We ran r2SCAN on the (110) surface of AlSn7O16 (Immm) and found that its γ_surf is 1.32 J/m².
We ran r2SCAN+rVV10 on Hg2Cd2ZnTe5(30-2) surface (C2) and found that its γ_surf is 0.34 J/m².
We ran r2SCAN+rVV10 on LiTaTeO6(10-10) surface (R3) and found that its γ_surf is 1.65 J/m².
We ran r2SCAN on ScNi3(111) surface (Pm-3m) and found that its γ_surf is 2.02 J/m².
We ran r2SCAN on NbRuB(211) surface (Pmma) and found that its γ_surf is 3.00 J/m².
When ordered In0.25Al0.75N(010) surface (Cm) is calculated with r2SCAN, the γ_surf is 1.97 J/m².
When the (001) surface of SrGaP (Pnma) is calculated with r2SCAN, the γ_surf is 0.27 J/m².
When the (100) surface of Ca2HfO4 (Pbca) is calculated with r2SCAN, the γ_surf is 1.11 J/m².
We ran r2SCAN+rVV10 on ScZr2Si2(211) surface (P4/mbm) and found that its γ_surf is 2.01 J/m².
We ran r2SCAN on stannite copper cadmium germanium selenide(001) surface (I-42m) (remark: may be polar) and found that its γ_surf is 0.92 J/m².
When Sn2Te5(001) surface (C2/m) is calculated with r2SCAN+rVV10, the γ_surf is 0.28 J/m².
When GdLu3O6(101) surface (Ibca) is calculated with r2SCAN, the γ_surf is 1.39 J/m².
When YPd5Ga2(116) surface (I4/mmm) is calculated with r2SCAN, the γ_surf is 1.44 J/m².
We ran r2SCAN on MnFe4(111) surface (Fmmm) and found that its γ_surf is 2.33 J/m².
We ran r2SCAN+rVV10 on the (103) surface of Sc2ZrN (Immm) and found that its γ_surf is 1.60 J/m².
We ran r2SCAN on the (10-10) surface of Hf6CoGa2 (P-62m) and found that its γ_surf is 1.95 J/m².
When Mg2ZnP2(10-11) surface (P3m1) is calculated with r2SCAN, the γ_surf is 0.60 J/m².
When YPd5Al2(114) surface (I4/mmm) is calculated with r2SCAN, the γ_surf is 1.57 J/m².
When YRu2RhB2(041) surface (Cmmm) is calculated with r2SCAN, the γ_surf is 2.17 J/m².
We ran r2SCAN+rVV10 on the (10-12) surface of Sc4SbS3 (P63/mmc) and found that its γ_surf is 1.09 J/m².
We ran r2SCAN on ThHf2N3(10-11) surface (P-3m1) and found that its γ_surf is 1.84 J/m².
We ran r2SCAN+rVV10 on CaMgPb(101) surface (Pnma) and found that its γ_surf is 0.83 J/m².
When SrPb2O3(102) surface (Pnma) is calculated with r2SCAN, the γ_surf is 0.42 J/m².
We ran r2SCAN on Ag16Ga8B8SeS31(100) surface (P1) and found that its γ_surf is 0.36 J/m².
When ScInS3(11-2) surface (C2/m) is calculated with r2SCAN+rVV10, the γ_surf is 0.53 J/m².
When Ti2FeRu4RhB2(20-1) surface (P2/m) is calculated with r2SCAN, the γ_surf is 2.73 J/m².
We ran r2SCAN+rVV10 on the (001) surface of TlNdTe4 (P4/nbm) and found that its γ_surf is 0.28 J/m².
We ran r2SCAN+rVV10 on the (100) surface of rock-salt CaTe (Fm-3m) and found that its γ_surf is 0.46 J/m².
When the (0001) surface of hcp Tm (P63/mmc) is calculated with r2SCAN+D4, the γ_surf is 1.28 J/m².
We ran r2SCAN on CuAu2AsO4(010) surface (P1) and found that its γ_surf is 0.42 J/m².
We ran r2SCAN+rVV10 on TiCoBi(100) surface (F-43m) (without spin polarization) and found that its γ_surf is 1.93 J/m².
When TiNb2(061) surface (Cmcm) is calculated with PBEsol, the γ_surf is 2.27 J/m².